First-principles data

B3LYP-D4/C-PCM with 12 explicit outer waters gives [Zn(H₂PO₄)(H₂O)₅]⁺(aq) (octahedral, singlet, ligand bound by 1 phosphoryl O, protonated at phosphoryl O ×2; ligand, in any protonation state: phosphate) a dav(Zn–O_phosphoryl) of 2.083 angstrom, a d_avg(Zn–OH₂) of 2.155 angstrom, a number of H-bonds donated by the solute to the outer waters of 9 and a H-bond count with outer waters (solute as acceptor) of 6.